We ran vdW-DF3-opt2 on Rb2SrCdBi2 in No. 115 (remark: doubtful: the gap is so narrow that the bands may be crossed or inverted) and found that its computed E_gap is 0.07 eV.

We ran r2SCAN meta-GGA on NpNi2Ge2 in P4/mmm (+1.5% uniaxial strain along [001]) and found that its electronic density of states near the Fermi level (within about 0.4 eV) is 1.094 states/eV per atom, its electron spin polarization in an energy window around EF is -6.35 %, its maximum site-projected spin moment is 3.616 Bohr magnetons, its elastic strain energy is 1.119 meV per atom and its stress along the uniaxial loading direction (positive for tension) is 1.292 GPa.

When Ti3S2Se2Te2 in P3m1 is calculated with r²SCAN+D3(BJ), the formation energy is -1.24 eV atom⁻¹.

We ran DFT (PBEsol) on CuCN in No. 183 (-1.2% (11-20) biaxial strain) and found that its cell volume per atom is 14.6 Å³/atom.

We ran r2SCAN meta-GGA on MnRh2Pd6 in C2/m (remark: not the ground state) and found that its magnetic moment per atom is 0.85 μB per atom.

When Pt4NiAl2Si3 in Amm2 is calculated with HISS, the computed E_gap is 0.00 eV.

We ran MACE-MPA-0 (machine-learned potential) on WIr2Co in No. 139 and found that its cell volume per atom is 14.0 Å³/atom.

We ran r²SCAN+D3(BJ) on C4SeS5 in No. 7 (at p = 2 GPa) and found that its computed E_gap is 0.82 eV.

We ran PET-OMat-S (machine-learned potential) on Hf3ScGe4Sb4 in No. 2 and found that its Hill-averaged shear modulus GH is 53.36 GPa, its Young's modulus E in the Hill approximation is 132.7 GPa, its frequency of the highest optical mode at Γ in the computed cell is 227.7 cm^-1, its relative energy E_rel (reference: I4mm ordering) is 2.663 meV per atom, its Poisson's ratio from the Hill-averaged bulk and shear moduli is 0.243 and its longitudinal wave velocity of the polycrystalline aggregate is 4.207 km s⁻¹.

We ran rev-vdW-DF2 on MoReS3Se in P3m1 (at 6 GPa) (remark: doubtful: the average over energy may be far from the value at the Fermi level itself, and can even change the other way) and found that its electronic density of states near the Fermi level (within about 0.2 eV) is 0.566 states/eV per atom.

We ran r2SCAN meta-GGA on Y4AlBi5 in I4/m (on the lattice of Y4AlSb5) and found that its average nearest-neighbor distance is 2.992 Å and its average Bi-site bond length (6 nearest neighbors) is 3.075 Å.

We ran TASK on AuGaS2 in No. 122 and found that its hole eff. mass (directional harmonic avg.) is 0.428 m0 and its median optical transition energy is 6.074 eV.

When Xe in No. 225 is calculated with HSE06+D3, the total energy relative to the hexagonal close-packed (A3) phase is -0.02 meV per atom.

We ran r2SCAN meta-GGA on NbC in No. 194 and found that its bulk modulus B is 310 GPa. Experimentally, NbC (Fm-3m) has a bulk modulus of 296 GPa.

We ran DFT (PBEsol) on PtNiAl2 in Pm-3m and found that its cell volume per atom is 13.1 Å³/atom.

When Mg2TiNbIr2Zn2 in P-4m2 is calculated with DFT (PBEsol) (remark: without LO-TO splitting), the top zone-centre optical mode is 325 cm^-1.